First-principles data

Compound & Symmetry & System & Method & Remark & Result \\
\hline
LaZnSi & P-6m2 & +2% biaxial strain in the (0001) plane & DFT-HSE06 & - & lowest zone-center optical phonon frequency (negative if imaginary) 112.4 1/cm \\
H2 I1 K1 S1 & Pmma & - & mBEEF & - & conduction-band effective mass 0.47 m_0 \\
Cl1 Cs2 I3 Sr1 & Immm & on the lattice of Cs2CaI3Cl & DFT-r2SCAN & without LO-TO splitting & top zone-centre optical mode 319 1/cm \\
Sc2 Si2 Zn1 & P4/mbm & - & DFT-r2SCAN & - & mass per unit volume 4.088 g/cm3; average nearest-neighbor distance ⟨dNN⟩ 2.538 Å; lattice parameter a 6.525 Å; c 4.034 Å; ⟨dNN⟩ (Zn site, 4-fold coordination) 2.575 Å \\
Mg2Pt4Ag2B & I4/mmm & - & PET-OMAD-S (machine-learned potential) & - & arithmetic mean of the Voigt and Reuss shear moduli 33.85 GPa; E_Hill 94.67 GPa; stiffness matrix element C11 274.3 GPa; stiffness matrix element C12 98.45 GPa; stiffness matrix element C13 110.4 GPa; stiffness matrix element C33 217.4 GPa \\
Au8 Mn1 Ti3 & Immm & - & DFT-r2SCAN & - & E_form -0.45 eV/atom \\
Ni1 Pd3 Si8 & Pm-3m & - & AM05 & - & volume per atom 15.1 A^3/atom \\
AgCuCl6 & P312 & - & DFT-r2SCAN & - & E_form -0.33 eV/atom \\
Ag3 Al1 In2 Te6 & C2 & - & SevenNet-0 (machine-learned potential) & - & volume per atom 34.0 A^3/atom \\
Ag1 In1 O8 Te2 & C2/m & +3% biaxial strain in the (001) plane & DFT-PBEsol & doubtful: it relaxed to a cell whose proportions differ from the given one's by over 8% & lowest zone-center optical phonon frequency (negative if imaginary) 54.37 1/cm \\
MgGaAlSeS2Te & P1 & - & DFT-r2SCAN & without LO-TO splitting & top zone-centre optical mode 432 1/cm \\
Ga5 In1 Sb6 & R3 & - & rMS-RPBEl & - & volume per atom 30.5 A^3/atom \\
Sr5Mg & P-6m2 & - & HSEsol+SOC & - & N(E) within ~0.2 eV of EF 1.091 states/eV per atom \\
Al1 Ni1 Rh2 & P4/mmm & - & DFT-HSE06 & without LO-TO splitting & top zone-centre optical mode 322 1/cm \\
As1 Sc1 Y1 & P4/nmm & - & DFT-r2SCAN & - & N(E) within ~0.2 eV of EF 0.733 states/eV per atom; direction-averaged Drude plasma frequency 2.943 eV; bare in-plane plasma frequency ωp,ab 3.495 eV; Drude plasma energy ħω_p along the c axis 1.247 eV; mean ρ0 × λ over crystal directions 18.81 10⁻¹⁶ Ω m²; ab-plane ρ × λ 13.49 10⁻¹⁶ Ω m² \\
Ca1 In5 Zn1 & P4/mmm & - & PET-MAD-S 1.6 (machine-learned potential) & - & stiffness matrix element C44 2.46 GPa; Hill-averaged Poisson ratio 0.432; longitudinal wave speed cL in a polycrystal 2.728 km/s; speed of sound (shear waves, polycrystal) 0.943 km/s; θD^el 109.8 K \\